O adatom on free-standing monolayer GaSe | HSE06 (remark: the same atoms are lower as another defect; such sites, shapes and spins missed their lab check) | height of the O atom above the sheet's outer atomic plane (charge -1) 0.45 Å | Bader charge of the O atom (charge -1) -1.15 e | net spin moment (charge -2) 0.0 μB | distance from the O atom to its nearest neighbour, Se (charge -2) 1.78 Å | height of the O atom above the sheet's outer atomic plane (charge -2) 0.39 Å | Bader charge of the O atom (charge -2) -1.13 e
O adatom on free-standing monolayer WSi2N4 | HSE06 (remark: such sites, shapes and spins missed their lab check) | height of the O atom above the sheet's outer atomic plane (charge 0) 2.34 Å | Bader charge of the O atom (charge 0) -1.58 e | net spin moment (charge -1) 1 μB | distance from the O atom to its nearest neighbour, Si (charge -1) 1.53 Å | height of the O atom above the sheet's outer atomic plane (charge -1) 2.35 Å | Bader charge of the O atom (charge -1) -1.60 e